Formula, Space group, Functional, Lowest zone-centre optic mode frequency (negative when imaginary) [1/cm]
ordered GaSe₀.₂₅S₀.₇₅, Cm, PBE+D3(BJ), 65.19